Calculated properties

ωB97M-V//ωB97X-D3(BJ) run on gas-phase dissociation IrCp(CO)(CNMe)⁻ → IrCp(CO)⁻ + CNMe, CNMe: methyl isocyanide (remark: not checked against measurements; the ion is at best metastable; a dipole-bound anion wouldn't show in this basis) finished: ΔE of dissociation at 0 K = 1.15 eV
ωB97M-V//ωB97X-D3(BJ) run on the gas-phase dissociation Si(O)H(OH)⁻ → SiO(OH)⁻ + H (remark: not checked against measurements) finished: ΔE of dissociation at 0 K = 1.59 eV
ωB97M-V//ωB97X-D3(BJ) run on the gas-phase dissociation ZnCpCl⁺ (rearranged) → ZnCp⁺ + Cl (remark: not checked against measurements) finished: ΔE of dissociation at 0 K = 3.31 eV
ωB97M-V//ωB97X-D3(BJ) run on gas-phase dissociation GeMeF3⁺ → GeMeF2⁺ + F (remark: not checked against measurements) finished: ΔE of dissociation at 0 K = 1.78 eV
ωB97M-V//ωB97X-D3(BJ) run on gas-phase dissociation CF3CF2CHF2⁺ → n-C3F7 + H⁺, parent molecule: 1,1,1,2,2,3,3-heptafluoropropane (remark: not checked against measurements) finished: ΔE of dissociation at 0 K = 6.06 eV
ωB97M-V//ωB97X-D3(BJ) run on H2O⁺ formation by elimination of neutral MoO2Cl2 from gas-phase MoO2Cl2(OH2)⁺ (remark: not checked against measurements) finished: ΔE of dissociation at 0 K = 2.41 eV
ωB97M-V//ωB97X-D3(BJ) run on unimolecular decomposition RhHCl2⁻ → H⁻ + RhCl2 in vacuum (remark: not checked against measurements) finished: ΔE of dissociation at 0 K = 5.07 eV
ωB97M-V//ωB97X-D3(BJ) run on bond cleavage in gaseous HfH2⁻ yielding HfH⁻ and a neutral H atom (remark: not checked against measurements) finished: ΔE of dissociation at 0 K = 3.21 eV